Simulation summary

GGA-PBE predicts that GdMgNiSn (F-43m) has a highest magnetic moment on any atom of 6.96 Bohr magnetons, a magnetisation μ0M of 0.00 T, a modulus of the electron spin polarization P(EF) of 0.0 % and an energy of the lowest non-ferromagnetic order relative to the ferromagnetic state of -10 meV per magnetic atom.
r²SCAN predicts that antiperovskite InTi3C (#221) has a G of 98.3 GPa and a Young's modulus E of 244 GPa.
HSE predicts that PbKAs (#194) has a calculated minimum direct energy gap of 0.46 eV.
r2SCAN+U predicts that NaCoMn2O6 (Cm) has a volumetric mass density of 4.06 g/cm3.